Computed values

vdW-DF2 predicts that BaLaAgSe3 in P21/m has a median of the optical transition energies of 4.788 eV. r²SCAN+rVV10 gives orthorhombic Ga4PAsSb2 in Amm2 (at 1.5 GPa) a median of the optical transition energies of 3.855 eV. GW (G0W0 from r²SCAN) predicts that hexagonal LaSeH in P-6m2 (remark: doubtful: the result may have an error that comes from the set-up or the analysis) has a median of the optical transition energies of 6.766 eV. G0W0+BSE predicts that Mg2Ti2Ir2InAl in P-4m2 (-0.5% biaxial strain in the (001) plane) has a median of the optical transition energies of 2.677 eV. r²SCAN predicts that monoclinic ZnGaSiN3 in Cc has a median of the optical transition energies of 9.026 eV. LDA gives tetragonal BiOBr (-4.5% biaxial strain in the (001) plane, other dimensions held) a median of the optical transition energies of 5.561 eV and a mh* (harmonic average over directions) of 0.975 m_e. r²SCAN gives monoclinic KCN in Cc (at 2 GPa) a median of the optical transition energies of 10.94 eV. r²SCAN+rVV10 predicts that BTe in Fmm2 has a median of the optical transition energies of 5.060 eV. HSE06 predicts that tetragonal BaAgPO4 in P-421m has a median of the optical transition energies of 12.64 eV and an energy relative to the I-4 ordering of 62.93 meV per atom. PBEsol gives delafossite AgAlO2 in R-3m (-1.5% uniaxial strain along [11-20]) a median of the optical transition energies of 4.837 eV, a strain-induced change in total energy of 2.314 meV per atom and a uniaxial normal stress (compression negative) of -4.331 GPa. LAK gives monoclinic Sr3WSe6 in C2/m a median of the optical transition energies of 1.285 eV. r²SCAN predicts that monoclinic Ag3P11 in Cm (+1% biaxial strain in the (100) plane) has a median of the optical transition energies of 4.205 eV, a strain-induced change in total energy of 1.445 meV per atom and a direction-averaged in-plane stress σip (positive for tension) of 1.166 GPa. LDA gives orthorhombic B4BiAsSb2 in Amm2 (+0.8% biaxial strain in the (001) plane) a median of the optical transition energies of 4.440 eV. PBEsol predicts that Zn8S5Se2Te in P3m1 has a median of the optical transition energies of 5.499 eV. HSE06+BSE gives trigonal HfZrSi2C4 in P3m1 a median of the optical transition energies of 4.323 eV. r²SCAN+rVV10 predicts that rhombohedral AlSCl in R3m has a median of the optical transition energies of 8.463 eV. LDA predicts that tetragonal Pb2Sn2STe3 in P4mm has a median of the optical transition energies of 1.729 eV. PBEsol gives double perovskite Sr2AlTaO6 in Fm-3m (+1% biaxial strain in the (110) plane) a median of the optical transition energies of 8.577 eV, a strain-induced change in total energy of 2.517 meV per atom and a direction-averaged in-plane stress σip (positive for tension) of 3.649 GPa. PBEsol predicts that hexagonal SiO2 in P6322 (-2.4% uniaxial strain along [11-20], other dimensions held) has a median of the optical transition energies of 12.82 eV. SCAN gives tetragonal GeSe2 in P41212 (+1.5% shear strain between [100] and [001]) a median of the optical transition energies of 4.680 eV. PBEsol predicts that tetragonal MgC2 in P42/mnm (+1.6% biaxial strain in the (001) plane) has a median of the optical transition energies of 6.402 eV, a strain-induced change in total energy of 4.107 meV per atom and a direction-averaged in-plane stress σip (positive for tension) of 3.357 GPa. r²SCAN+D3(BJ) predicts that monoclinic YInCl6 in C2/c has a median of the optical transition energies of 9.258 eV and an energy relative to the C2 ordering of -5.689 meV per atom. rev-vdW-DF2 gives GeS in P4/nmm a median of the optical transition energies of 2.064 eV. r²SCAN+D4 predicts that monoclinic Sb2S3 in P21/m has a median of the optical transition energies of 3.104 eV. r²SCAN gives rhombohedral NaBrF2 in R-3m (-3.6% biaxial strain in the (0001) plane) a median of the optical transition energies of 8.701 eV, a strain-induced change in total energy of 7.999 meV per atom and a direction-averaged in-plane stress σip (positive for tension) of -1.903 GPa. r²SCAN predicts that orthorhombic AgGaO2 in Pna21 (+3.6% shear strain between [001] and [010]) has a median of the optical transition energies of 6.699 eV, a strain-induced change in total energy of 1.195 meV per atom and a shearing stress (τ) of 0.789 GPa. r²SCAN predicts that trigonal Pb3ZnSeTe3 in P3m1 has a median of the optical transition energies of 3.890 eV. r²SCAN predicts that triclinic Zn5HgSe6 in P1 has a median of the optical transition energies of 4.548 eV. SG4 predicts that orthorhombic MgCd2Zn2O5 in C2221 has a median of the optical transition energies of 4.285 eV and an energy relative to the I-4m2 ordering of -4.274 meV per atom. PBEsol predicts that calcite-type AlBO3 in R-3c has a median of the optical transition energies of 13.20 eV. PBEsol gives orthorhombic Al4CO4 in Cmc21 (-1% uniaxial strain along [100]) a median of the optical transition energies of 8.814 eV, a strain-induced change in total energy of 0.858 meV per atom and a uniaxial normal stress (compression negative) of -2.119 GPa. LDA predicts that cubic Xe in Im-3m (at 1.5 GPa) has a median of the optical transition energies of 9.388 eV.